DFT results

[DFT (LDA)] MnZnTe2 (Pnnm): formation energy per atom = 0.03 eV atom⁻¹
[optB86b-vdW] Ti2RuCu (P4/mmm) (remark: doubtful: it includes the strain energy of another functional's geometry): formation energy per atom = -0.39 eV atom⁻¹
[DFT-PBEsol] beryllium hydride (P3121): formation energy per atom = -0.05 eV atom⁻¹; vs measured: BeH2 (phase not stated): formation enthalpy = -19 kJ/mol (298 K)
[rev-vdW-DF2] SrAg2ZrSn2 (R3m): formation energy per atom = -0.32 eV atom⁻¹
[PET-MAD-S 1.6 (machine-learned potential)] SbGa2P2As (Imm2): formation energy per atom = -0.05 eV atom⁻¹
[DFT-PBE] manganese gallium nitride (Pm-3m): formation energy per atom = -0.32 eV atom⁻¹
[r2SCAN+rVV10] CoIrSi2 (P21) (remark: doubtful: it includes the strain energy of another functional's geometry): formation energy per atom = -0.53 eV atom⁻¹
[DFT-PBE] PbTiO2S (Pmm2) (remark: doubtful: it includes the strain energy of another functional's geometry): formation energy per atom = -1.78 eV atom⁻¹
[PW91] RhCuAl2 (C2/m): formation energy per atom = -0.46 eV atom⁻¹
[SevenNet-l3i5 (machine-learned potential)] WNb2Mo3Co7 (R3m): formation energy per atom = -0.13 eV atom⁻¹
[SevenNet-0 (machine-learned potential)] In8MoSSe6 (P3m1) (remark: doubtful: it includes the strain energy of another functional's geometry): formation energy per atom = -0.27 eV atom⁻¹
[PET-OMAD-S (machine-learned potential)] SrZn2PAs (P4mm): formation energy per atom = -0.56 eV atom⁻¹
[optB86b-vdW] CoRuAl2 (P4/mmm) (remark: doubtful: it includes the strain energy of another functional's geometry): formation energy per atom = -0.61 eV atom⁻¹
[DFT-r2SCAN] TaVCN (P31m) (remark: doubtful: it includes the strain energy of another functional's geometry): formation energy per atom = -0.75 eV atom⁻¹
[DFT-r2SCAN] Co3Cu3Al2 (Fmmm) (remark: doubtful: it includes the strain energy of another functional's geometry): formation energy per atom = -0.13 eV atom⁻¹
[rev-vdW-DF2] GeGa2Sb2Te7 (P3m1): formation energy per atom = -0.13 eV atom⁻¹
[DFT (LDA)] PbSnHf2O6 (P4/mmm): formation energy per atom = -2.90 eV atom⁻¹
[DFT-PBE] Sc4AlN5 (R-3m) (remark: doubtful: it includes the strain energy of another functional's geometry): formation energy per atom = -1.72 eV atom⁻¹
[DFT-PBE] WMoO6 (Pmm2): formation energy per atom = -2.05 eV atom⁻¹
[DFT (LDA)] GaInAsSb (C2/m): formation energy per atom = 0.02 eV atom⁻¹
[DFT-PBE] AuMnSi (F-43m): formation energy per atom = 0.05 eV atom⁻¹
[PET-OMAD-S (machine-learned potential)] GaSc4InN6 (C2/m): formation energy per atom = -1.35 eV atom⁻¹
[LAK] Ag6InSn (P4/mmm) (remark: doubtful: it includes the strain energy of another functional's geometry): formation energy per atom = 0.08 eV atom⁻¹
[DFT-PBE] Pd5Mg3 (Pbam): formation energy per atom = -0.64 eV atom⁻¹